Computed values

Q: What does r2SCAN+rVV10 give for AgCsHg2Si2Te6 (space group P-1)?
A: The crystal density is 5.72 g/cm3, the energy relative to competing phases is 17 meV per atom and the cohesive energy (E_coh) is 2.82 eV per atom.

Q: What does r2SCAN+rVV10 give for In4W6N9 (space group P-62m)?
A: The crystal density is 10.15 g/cm3, the energy relative to competing phases is 96 meV per atom, the cohesive energy (E_coh) is 5.87 eV per atom and the electronic density of states at the Fermi level N(EF) is 0.15 per eV per atom.

Q: What does r2SCAN+rVV10 give for cesium sodium selenide (CsNaSe) (space group P4/nmm)?
A: The crystal density is 3.96 g/cm3, the energy relative to competing phases is -53 meV per atom and the cohesive energy (E_coh) is 2.88 eV per atom.

Task: estimate the r2SCAN+rVV10 result for magnesium aluminium oxide spinel (space group Fd-3m).
Answer: crystal density 3.60 g/cm3, energy relative to competing phases -33 meV per atom and cohesive energy (E_coh) 6.26 eV per atom
When it is measured, the density is 3.6 g/cm³ and the cohesive energy is 6.101 eV per atom.

Task: estimate the DD-RSH-CAM with spin-orbit coupling result for HgMgO6Si2 (space group C2/c).
Answer: calculated electronic band gap 5.73 eV

Q: What does DD-RSH-CAM with spin-orbit coupling give for scandium indium aluminum oxide (ScInAl2O6) (space group Pna21)?
A: The calculated electronic band gap is 6.81 eV.

Q: What does HSE06 give for BeGa2O4 (space group R-3)?
A: The enthalpy of formation is -2.22 eV per atom.

Q: What does r2SCAN give for lithium beryllium oxide (Li2BeO2) (space group I-42d)?
A: The K0 is 109 GPa.

Task: estimate the r2SCAN result for CsKCuPO4 (space group P21/c).
Answer: enthalpy of formation -2.03 eV per atom

Task: estimate the HSE06 result for As2Cd2Se3Sr4 (space group P63/mmc).
Answer: calculated electronic band gap 1.67 eV

Q: What does r2SCAN give for the V-Fe-Co-Pd compound VFe2Co3Pd6 (space group P4/mmm)?
A: The net magnetic moment μ is 0.88 μB/atom.

Task: estimate the r2SCAN+rVV10 result for the (0001) surface of HgGaIO6 (space group P-31c).
Answer: semilocal IP 7.23 eV and electron affinity χ from a semilocal functional 6.15 eV

Q: What does r2SCAN give for a (011)-oriented surface of calcium ferrate(IV) (space group P21/c)?
A: The electron work function is 5.43 eV.

Task: estimate the r2SCAN result for a (111)-oriented surface of hafnium tantalum osmium nitride (Hf3TaOs2N) (space group Fd-3m).
Answer: specific surface energy 2.65 J/m^2

Task: estimate the r2SCAN+rVV10 result for Ag3Cs6MnTa2Te12 (space group Fddd).
Answer: net magnetic moment μ 0.00 μB/atom

Task: estimate the r2SCAN result for palladium germanide (Pd5Ge4) (space group R-3).
Answer: crystal density 9.62 g/cm3, energy relative to competing phases 115 meV per atom, cohesive energy (E_coh) 4.34 eV per atom and electronic density of states at the Fermi level N(EF) 0.35 per eV per atom